| Compound | Symmetry | System | Functional | Remark | Result |
|---|---|---|---|---|---|
| ErMoO₄F | P2₁/c | Zr_{Er} center | r²SCAN with HSE06 band edges | further charges may be stable | non-4f unpaired-electron count for net charge +1 0.00; non-4f unpaired-electron count for net charge 0 1 |
| CsErZnSe₃ | Cmcm | Cs_{Er} center | r²SCAN+rVV10 with HSE06 band edges | further charges may be stable | non-4f unpaired-electron count for net charge 0 0.00; non-4f unpaired-electron count for net charge -1 1; non-4f unpaired-electron count for net charge -2 0.00 |